[transition-state theory on HSE06-D3(BJ)//r²SCAN+rVV10] Cl-covered m-HfO2(-111) (terminal: 2.3 nm⁻², bridging: 6.9 nm⁻²), reaction Cl* + Hf(NMe2)4 → NMe2* + HfCl(NMe2)3 (Hf(NMe2)4 = tetrakis(dimethylamido)hafnium), supercell area 1.31 nm², p_gas = 10 Pa (remark: not checked against measurements; includes the strain of a crowded layer): Arrhenius activation energy of desorption of the gaseous product (250 °C) = 0.70 eV, log10 of the rate constant of desorption of the gaseous product in s⁻¹ (250 °C) = 11.1
[transition-state theory on r²SCAN+rVV10] amorphous SiO2 with 4.1 OH per nm², carrying the product of O-H* + WCl5 → O-WCl4* + HCl, reaction WCl4* + H2 → WHCl3* + HCl, 1.45 nm² cell, gas at 10 Pa (remark: not checked against measurements; one patch of a glass that a learned potential made; the precursor's own reaction is doubtful; the slab has a lower form): Arrhenius activation energy of desorption of the gaseous product (250 °C) = 0.39 eV, log10 of the prefactor of desorption of the gaseous product in s⁻¹ (250 °C) = 15.3, log10 of the rate constant of desorption of the gaseous product in s⁻¹ (250 °C) = 11.5